Calculated properties

r²SCAN+U predicts that RbNiAsO4 (R-3, rhombohedral) has a magnetic moment of 0.00 μB per atom.